Fe3GaC (Pm-3m) / GGA-PBEsol / density of states within about 0.2 eV of the Fermi level 0.871 states/eV per atom / spin polarisation near the Fermi level -57.75 % / largest spin moment on one atom 1.111 μB
CoNiGeSi (Pm, #6), +4.5% shear strain between [001] and [010] / GGA-PBEsol / density of states within about 0.2 eV of the Fermi level 0.381 states/eV per atom / energy relative to the unstrained cell 8.099 meV/atom / shear stress 4.698 GPa
W4Ag (Fmmm, #69), +1.2% biaxial strain in the (001) plane / GGA-PBE / density of states within about 0.2 eV of the Fermi level 0.562 states/eV per atom / energy relative to the unstrained cell 6.861 meV/atom / mean in-plane stress, positive in tension 5.441 GPa
AuCu3-type LuGa3 / GGA-PBE / density of states within about 0.2 eV of the Fermi level 0.377 states/eV per atom / mean Fermi velocity 8.120 10⁵ m/s / shear modulus (Hill average) 36.14 GPa / Young's modulus (Hill average) 91.97 GPa / elastic constant C11 114.8 GPa / elastic constant C12 43.72 GPa
ReIrCu2N6 (R-3, #148), at 4 GPa / LDA / density of states within about 0.2 eV of the Fermi level 0.567 states/eV per atom
TaV2MoSe6 (R3, #146), +1.5% biaxial strain in the (0001) plane / revTPSS (remark: doubtful) / density of states within about 0.2 eV of the Fermi level 0.328 states/eV per atom / largest spin moment on one atom 2.048 μB
Ca6AuMg (C2/m, #12), on the lattice of Ca6AuAl / GGA-PBE / density of states within about 0.2 eV of the Fermi level 1.172 states/eV per atom
HgSb3 (Pm-3m, #221) / PBE+SOC (remark: doubtful) / density of states within about 0.2 eV of the Fermi level 0.718 states/eV per atom / mean Fermi velocity 5.190 10⁵ m/s